Computed values

According to RPBE//rev-vdW-DF2, the dissociation of adsorbed SiClN(CH3)2 into adsorbed N(CH3)2 and SiCl on Si-terminated C49 TiSi2(021) (lattice parameters a < c < b) (remark: not checked against measurements) has a reaction energy (each species adsorbed separately) of -0.30 eV.
According to rev-vdW-DF2, the surface reaction cyclo[C(CH2CH3)CH2CH2CH2CH2](ads) → cyclo[C(CH2CH3)CH2CH2CH2CH](ads) + H(ads) on NiSi(111) with mixed Ni/Si termination (remark: not checked against measurements) has a reaction energy (each species adsorbed separately) of -0.37 eV.
According to RPBE//rev-vdW-DF2, the reaction SiI2N(C(CH3)(NCH(CH3)2))(CH(CH3)2)* → iPr-amd* + SiI2* on Co/Si-terminated CoSi(100) (iPr-amd: N,N'-diisopropylacetamidinate) (remark: not checked against measurements) has a reaction energy (each species adsorbed separately) of -1.38 eV.
According to r²SCAN+rVV10//rev-vdW-DF2, the reaction CH3N(CH)CH3* → CH3N(C)CH3* + H* on Al/Ni-terminated NiAl(110) (remark: not checked against measurements) has a reaction energy (each species adsorbed separately) of -0.13 eV.